Formula  Symmetry  Functional  Stiffness coefficient c<sub>11</sub> [GPa]  Stiffness coefficient c<sub>12</sub> [GPa]  Stiffness coefficient c<sub>13</sub> [GPa]  Stiffness coefficient c<sub>22</sub> [GPa]  Stiffness coefficient c<sub>23</sub> [GPa]  Stiffness coefficient c<sub>33</sub> [GPa]
orthorhombic Pt<sub>4</sub>MgScSi<sub>2</sub>  Amm2  DFT (r2SCAN)  380  131  106  199  153  235